formula, symmetry, system, theory, remark, result
Co2PtAl3, -, "(110) slab, ≈8-Å-thick layer, indices in the ordered crystal's lattice basis", HISS, doubtful, work function 4.92 eV
(0001)-oriented Au2AgZn4 surface, "R-3m, rhombohedral", 6.9 Å thick layer, r²SCAN+SOC, -, surface energy 1.03 J/m2
LaCuO2, "P63/mmc, hexagonal", "substitutional Ni on the Cu site, substitution level 1/8", GGA-PBEsol, -, substitution energy 0.72 eV
YMn2GeSi, "I4mm, tetragonal", -, GGA-PBEsol, -, magnetic moment 0.71 μB/atom